Formula & Symmetry & Method & Bulk modulus K [GPa] \\
\hline
cubic Na$_{16}$W$_7$TeO$_{32}$ & P$\bar{4}$3m, #215 & DFT-r2SCAN & 60 \\
Ir2As2TeSe & P21 & r²SCAN+rVV10 & 162 \\
triclinic Al$_{16}$O$_{23}$ & P1, #1 & DFT-r2SCAN & 194 \\
triclinic CuMg$_8$Mn$_7$O$_{24}$ & P$\bar{1}$, #2 & r²SCAN+U & 179 \\